Calculated properties

According to optB88-vdW, SrAg2Se2 (space group P-3m1) has an elastic constant C13 of 38.02 GPa, an elastic constant C33 of 75.91 GPa, an elastic constant C44 of 14.72 GPa, a Poisson's ratio (Hill average) of 0.351, a longitudinal speed of sound in a polycrystal of 3.532 km/s and a transverse speed of sound in a polycrystal of 1.692 km/s.
According to DFT-PBEsol, Sc2NS (space group R-3m) has an elastic constant C13 of 86.43 GPa, an elastic constant C33 of 269.7 GPa, an elastic constant C44 of 118.2 GPa, a Drude plasma energy (mean over directions) of 4.448 eV, a Drude plasma energy (in the basal plane) of 4.903 eV and a Drude plasma energy (along c) of 3.361 eV.
According to DFT-PBEsol, InTaF6 (space group R-3m) has an elastic constant C13 of 10.06 GPa, an elastic constant C33 of 20.02 GPa, an elastic constant C44 of 4.40 GPa, a Poisson's ratio (Hill average) of 0.366 and a longitudinal speed of sound in a polycrystal of 2.162 km/s.
According to DFT-PBEsol, BaTiP2S8 (space group P-3) has an elastic constant C13 of 18.77 GPa, an elastic constant C33 of 56.46 GPa, an elastic constant C44 of 22.52 GPa, a Poisson's ratio (Hill average) of 0.214, a longitudinal speed of sound in a polycrystal of 4.647 km/s and a transverse speed of sound in a polycrystal of 2.802 km/s.
According to DFT-PBEsol, Ru2GaAl (space group P4/mmm) has an elastic constant C13 of 170.1 GPa, an elastic constant C33 of 335.7 GPa, an elastic constant C44 of 134.2 GPa, a Poisson's ratio (Hill average) of 0.288, a longitudinal speed of sound in a polycrystal of 6.325 km/s and a transverse speed of sound in a polycrystal of 3.448 km/s.
At the DFT-PBEsol level, TiAuAl (space group P-6m2) shows an elastic constant C13 of 81.77 GPa, an elastic constant C33 of 197.3 GPa, an elastic constant C44 of 62.57 GPa, a Drude plasma energy (mean over directions) of 3.792 eV, a Drude plasma energy (in the basal plane) of 2.836 eV and a Drude plasma energy (along c) of 5.201 eV.
At the DFT-PBEsol level, AgLiHgSiTe4 (space group I-4) shows an elastic constant C13 of 30.66 GPa, an elastic constant C33 of 46.16 GPa, an elastic constant C44 of 14.59 GPa, a Poisson's ratio (Hill average) of 0.346, a longitudinal speed of sound in a polycrystal of 3.018 km/s and a transverse speed of sound in a polycrystal of 1.465 km/s.
According to DFT-PBEsol, Ba4N2HCl (space group R-3m) has an elastic constant C13 of 24.91 GPa, an elastic constant C33 of 66.02 GPa, an elastic constant C44 of 21.07 GPa, a Poisson's ratio (Hill average) of 0.285, a longitudinal speed of sound in a polycrystal of 3.620 km/s and a transverse speed of sound in a polycrystal of 1.985 km/s.
According to DFT-PBEsol, Ga5P3Sb2 (space group I-4m2) has an elastic constant C13 of 49.24 GPa, an elastic constant C33 of 106.4 GPa, an elastic constant C44 of 49.75 GPa, a Poisson's ratio (Hill average) of 0.251, a Vickers hardness (empirical estimate) of 6.210 GPa and a longitudinal speed of sound in a polycrystal of 5.024 km/s.
At the DFT-PBEsol level, GaAuBi2 (space group R3m) shows an elastic constant C13 of 47.11 GPa, an elastic constant C33 of 67.47 GPa, an elastic constant C44 of 4.57 GPa, a Poisson's ratio (Hill average) of 0.467, a longitudinal speed of sound in a polycrystal of 2.369 km/s and a transverse speed of sound in a polycrystal of 0.588 km/s.
According to DFT-PBEsol, Ba2Ag2SeTeCl2 (space group P4mm) has an elastic constant C13 of 31.07 GPa, an elastic constant C33 of 50.33 GPa, an elastic constant C44 of 12.93 GPa, a Poisson's ratio (Hill average) of 0.336, a longitudinal speed of sound in a polycrystal of 3.165 km/s and a transverse speed of sound in a polycrystal of 1.574 km/s.
At the DFT-PBEsol level, Na2InBiI6 (space group R3) shows an elastic constant C13 of 12.36 GPa, an elastic constant C33 of 20.15 GPa, an elastic constant C44 of 6.64 GPa, a Poisson's ratio (Hill average) of 0.362, a longitudinal speed of sound in a polycrystal of 2.070 km/s and a transverse speed of sound in a polycrystal of 0.963 km/s.
At the DFT-PBEsol level, Ca2SeF2 (space group I4/mmm) shows an elastic constant C13 of 32.65 GPa, an elastic constant C33 of 123.4 GPa, an elastic constant C44 of 15.28 GPa, a Poisson's ratio (Hill average) of 0.308, a longitudinal speed of sound in a polycrystal of 5.199 km/s and a transverse speed of sound in a polycrystal of 2.736 km/s.
At the DFT-PBEsol level, CaLuS2 (space group R-3m) shows an elastic constant C13 of 57.72 GPa, an elastic constant C33 of 135.5 GPa, an elastic constant C44 of 74.05 GPa, a Drude plasma energy (mean over directions) of 5.049 eV, a Drude plasma energy (in the basal plane) of 5.359 eV and a Drude plasma energy (along c) of 4.363 eV.
At the AM05 level, Sr2Ca2Bi2S (space group I4/mmm) shows an elastic constant C13 of 12.86 GPa, an elastic constant C33 of 81.40 GPa, an elastic constant C44 of 17.66 GPa, a Poisson's ratio (Hill average) of 0.226, a longitudinal speed of sound in a polycrystal of 3.701 km/s and a transverse speed of sound in a polycrystal of 2.203 km/s.
At the DFT-PBEsol level, Zn5S2SeTe2 (space group R3m) shows an elastic constant C13 of 36.45 GPa, an elastic constant C33 of 117.2 GPa, an elastic constant C44 of 23.13 GPa, a Poisson's ratio (Hill average) of 0.304, a longitudinal speed of sound in a polycrystal of 4.340 km/s and a transverse speed of sound in a polycrystal of 2.305 km/s.